When a neutral Sb vacancy in Sb2O3 (Pccn) (Sb-rich) is calculated with r2SCAN+rVV10, the defect formation enthalpy ΔH_f is 5.0 eV. We ran r2SCAN on a neutral Mn vacancy in Mn7Ni8Al5 (P4/mmm) (Mn-rich) and found that its defect formation enthalpy ΔH_f is 1.4 eV. We ran r2SCAN+rVV10 on a neutral Ag-site vacancy in Ag4PbCd2SnS8 (#81) (silver-rich environment) and found that its defect formation enthalpy ΔH_f is 1.0 eV. When a neutral O-site vacancy in Sr13Nd3Al8Ta8O48 (#216) (oxygen-rich environment) is calculated with r2SCAN+U, the defect formation enthalpy ΔH_f is 6.2 eV. When a neutral In-site vacancy in Mn2InN (#139) (indium-rich environment) is calculated with r2SCAN, the defect formation enthalpy ΔH_f is 1.2 eV. When a neutral Se-site vacancy in LiSr2BiSe (#194) (selenium-rich environment) is calculated with r2SCAN, the defect formation enthalpy ΔH_f is 5.1 eV. We ran r2SCAN on a neutral O-site vacancy in double perovskite Sr2AlSbO6 (oxygen-rich environment) and found that its defect formation enthalpy ΔH_f is 4.2 eV. When a neutral O-site vacancy in Al2HfO5 (#63) (oxygen-rich environment) is calculated with HSE06, the defect formation enthalpy ΔH_f is 6.2 eV. When a neutral Se-site vacancy in K6CdAs2Se (#166) (selenium-rich environment) is calculated with r2SCAN+rVV10, the defect formation enthalpy ΔH_f is 4.2 eV. When a neutral Ga-site vacancy in AuGaO2 (#119) (gallium-rich environment) is calculated with r2SCAN, the defect formation enthalpy ΔH_f is 5.2 eV. We ran r2SCAN on a neutral N-site vacancy in ThCN (#12) (nitrogen-rich environment) and found that its defect formation enthalpy ΔH_f is 3.5 eV. When a neutral C-site vacancy in ZrAl4C4 (#164) (carbon-rich environment) is calculated with r2SCAN, the defect formation enthalpy ΔH_f is 0.7 eV. We ran r2SCAN+U on a neutral O vacancy in CoZr4(AsO4)6 (R-3) (O-rich) and found that its defect formation enthalpy ΔH_f is 2.5 eV. When a neutral N-site vacancy in Nb2BN (#63) (nitrogen-rich environment) is calculated with r2SCAN, the defect formation enthalpy ΔH_f is 2.8 eV. We ran r2SCAN+rVV10 on a neutral Ag vacancy in Ag3Si5As6 (I-43m) (Ag-rich) and found that its defect formation enthalpy ΔH_f is 0.7 eV. We ran r2SCAN on a neutral N-site vacancy in TiSiN2 (#51) (nitrogen-rich environment) and found that its defect formation enthalpy ΔH_f is 1.9 eV. When a neutral Ti vacancy in Ti2Ni4Pd5Al (P4/mmm) (Ti-rich) is calculated with LDA, the defect formation enthalpy ΔH_f is 4.2 eV. We ran r2SCAN on a neutral Ho-site vacancy in HoIrSi (#62) (holmium-rich environment) and found that its defect formation enthalpy ΔH_f is 3.9 eV. We ran r2SCAN on a neutral O-site vacancy in Sr2ScAsO6 (#225) (oxygen-rich environment) and found that its defect formation enthalpy ΔH_f is 4.6 eV. When a neutral Ni-site vacancy in Hf3Ni3Sb4 (#220) (nickel-rich environment) is calculated with r2SCAN, the defect formation enthalpy ΔH_f is 1.3 eV. When a neutral Ir vacancy in IrGa (C2/m) (Ir-rich) is calculated with r2SCAN, the defect formation enthalpy ΔH_f is 0.7 eV. When a neutral O-site vacancy in quartz-type GaAsO4 (oxygen-rich environment) is calculated with r2SCAN, the defect formation enthalpy ΔH_f is 2.9 eV. When a neutral Sn-site vacancy in Zr3Au4Sn4 (#215) (tin-rich environment) is calculated with r2SCAN, the defect formation enthalpy ΔH_f is 3.1 eV. When a neutral N-site vacancy in CaHfN2 (#166) (nitrogen-rich environment) is calculated with r2SCAN, the defect formation enthalpy ΔH_f is 3.6 eV.